First-principles data

Ge1 Si3 W2 (P4mm) / PBEsol (remark: without LO-TO splitting) / highest zone-center phonon frequency: 438 cm⁻¹
As2OSe2 (C2/m) / LDA (remark: without LO-TO splitting) / highest zone-center phonon frequency: 632 cm⁻¹
Ga1 In5 P4 Sb2 (C222), +0.5% uniaxial strain along [010] / MACE-MPA-0 (machine-learned potential) (remark: without LO-TO splitting) / highest zone-center phonon frequency: 306 cm⁻¹
CuInTe2 (I-42d), -0.5% biaxial strain in the (110) plane / PBEsol (remark: without LO-TO splitting) / highest zone-center phonon frequency: 183 cm⁻¹
Cu2 Ge1 Mg1 Se3 Te1 (Cm) / PET-OMat-S+D3(BJ) (machine-learned potential) (remark: without LO-TO splitting) / highest zone-center phonon frequency: 291 cm⁻¹
Al1 As1 P1 Sc1 (P3m1) / MACE-MPA-0 (machine-learned potential) (remark: without LO-TO splitting) / highest zone-center phonon frequency: 375 cm⁻¹
LaCu2Al3 (P6/mmm) / PBEsol (remark: without LO-TO splitting) / highest zone-center phonon frequency: 416 cm⁻¹
Ge1 Ni2 Sc2 (Immm), +1% biaxial strain in the (010) plane / PET-OMAD-S (machine-learned potential) (remark: without LO-TO splitting) / highest zone-center phonon frequency: 271 cm⁻¹